We ran r²SCAN+rVV10 on CO2 adsorbed on amorphous Al2O3 with 7.2 OH per nm² (coverage 0.90 per nm², intact) (remark: not checked against measurements; one small patch, and a learned potential made the glass; the surface is metastable, as it has a lower form; at best metastable, as a reacted form is lower in r2SCAN+rVV10) and found that its E$_{slab}$+ads − E$_{slab}$ − E$_{ads}$,free is -0.56 eV.